Computed values

| crystal | space group | system | method | remark | result |
|---|---|---|---|---|---|
| Ba2CdO6Se | Fm-3m, #225 | - | r²SCAN | - | ρ_calc 6.807 g/cm3; average nearest-neighbour interatomic distance 2.084 angstrom; unit cell dimension a 8.185 angstrom; ⟨dNN⟩ (Cd site, 6-fold coordination) 2.269 angstrom |
| Heusler AlNi2Ta | - | (001) biaxial strain, ε = -0.5% | EAM (force field) | - | volume per atom 13.7 Å^3/atom |
| Nb6PtRh | Pm-3, #200 | - | PET-OMAD-S (machine-learned potential) | - | G_VRH 74.69 GPa; aggregate Young's modulus Y (VRH) 198.2 GPa; ω_max(Γ) of the simulation cell 263.9 cm⁻¹; energy of mixing ΔE_mix (reference states: Nb3Pt and Nb3Rh, both in space group Pm-3n) 1.138 meV per atom; isotropic Poisson ratio (VRH) 0.326; polycrystalline longitudinal elastic wave velocity vl 5.236 km s⁻¹ |
| FeSbY3 | Pm-3m, #221 | - | optB88-vdW | - | lowest optical phonon frequency at Γ (imaginary shown as negative) 64.00 cm⁻¹ |
| BaAu2Sn2 | I4/mmm | +4.5% shear strain between [110] and [001] | r²SCAN | without LO-TO splitting | highest Γ-point phonon frequency 137 cm⁻¹ |
| Ag3Al5 | Cmm2, #35 | - | HSE | doubtful: it includes the strain energy of another functional's geometry | formation energy per atom 0.00 eV/atom |
| BrRbSe3 | R3m, #160 | - | PBEsol+D3(BJ) | - | theoretical lowest direct band-gap energy E_dir 1.095 eV |
| GaNi2Si | P4/mmm, #123 | - | WC | doubtful: it includes the strain energy of another functional's geometry | formation energy per atom -0.43 eV/atom |